crystal & case & theory & remark & NQCC C_Q for Ga-71 [MHz] \\
\hline
amorphous InGaZnO4 of low density (4.75 g/cm³) & Ga atom (bonded to 4 O; 3.48 Å from the defect) at an O vacancy (charge +2; the missing O was bonded to 2 In and 1 Ga; nearest metals Ga at 1.7 Å, In at 2.5 Å, In at 2.7 Å, Zn at 3.1 Å and In at 3.4 Å) & LAK on r2SCAN geometries & such values missed their lab check; a learned potential made the glass & 19.8 \\